| formula | symmetry | case | lab value | method | remark | electron effective mass [electron masses] |
|---|---|---|---|---|---|---|
| TiSiC₂ | P3m1 | - | - | DFT-PBEsol | doubtful | 0.84 |
| Na₂GeS₃ | Cmc2₁ | in the unit cell of Ag₂GeS₃ | - | DFT (r2SCAN) | doubtful | 0.48 |
| LuGa₃O₆ | R3 | - | - | DFT-PBEsol | - | 0.26 |
| In₈Se₇S | P3m1 | sheared by +2.25% between the [11-20] and [0001] axes | - | PBE+D3(BJ) | - | 0.07 |
| ZnTiTeO6 | Cm | - | - | DFT (LDA) | - | 0.50 |
| barium titanate | I4/m | +2% equibiaxial strain in (001) | unstrained BaTiO3 (phase not stated): electron mass = 10 m_e (smallest effective mass, slightly oxygen-deficient) | DFT (r2SCAN) | doubtful | 3.27 |
| MgZn₃S₂Te₂ | P3m1 | - | - | DFT-PBEsol | - | 0.11 |
| Mo₄Se₃Te₅ | Pm | -3% equibiaxial strain in (001) | - | DFT (LDA) | doubtful | 0.44 |
| cubic spinel germanium nitride | - | uniaxially strained by +1% along [110] | - | DFT-PBE | - | 0.18 |
| WMoSe2Te2 | P3m1 | -1.5% biaxial strain in the (0001) plane, other dimensions held | - | r2SCAN+rVV10 | doubtful: the k-points may have missed a band edge, or a crossing of bands | 0.43 |
| Ga₄PAs₃ | R3m | - | GaP0.25As0.75 (alloy, F-43m): electron mass = 0.15 m_e (5.7e+18 carriers per cm³, 300 K, n-type, reflectivity and Faraday rotation) | DFT-PBEsol | - | 0.05 |
| silica | C2/c | uniaxially strained by -4.5% along [010] | SiO2 (amorphous): electron mass = 0.5 m_e (film, tunnelling effective mass, thermally grown thin oxide, Fowler-Nordheim tunnelling) | DFT-PBEsol | - | 0.53 |
| HgZn₃S₃Se | P3m1 | uniaxially strained by +3% along [1-100] | - | optB88-vdW | - | 0.12 |
| Pb₃ZrSn₂O₉ | Cmmm | in the unit cell of Pb₃ZrTi₂O₉ | - | LAK | doubtful | 0.31 |
| WMoTeSe₃ | P1 | +2% [001] uniaxial strain, lateral dimensions fixed | - | r2SCAN+rVV10 | - | 0.80 |
| Cu₄InGa₃O₈ | P-3m1 | - | - | DFT-PBE | - | 0.48 |
| Ga₆AlP₃As₄ | R3m | uniaxially strained by +1.5% along [11-20] | - | DFT (r2SCAN) | - | 0.20 |
| KLaTi₂O₆ | P4/mmm | in the unit cell of KLaHf₂O₆ | - | DFT-PBEsol | doubtful | 0.68 |
| Sn₃Ge₃N₈ | Pm | - | - | DFT (LDA) | - | 0.17 |
| SrCaTi₂O₆ | I-42m | -0.8% equibiaxial strain in (001) | - | DFT (LDA) | doubtful | 0.81 |
| Li₂MgI₄ | P-42m | - | - | DFT-PBEsol | - | 0.28 |
| ScGaAlN₃ | P3m1 | - | - | DFT (LDA) | - | 0.29 |
| GeSi2N4 | Pm | +1.6% uniaxial strain along [001] | - | GFN1-xTB (tight binding) | - | 0.93 |
| K₃SI | R3 | - | - | WC | - | 0.38 |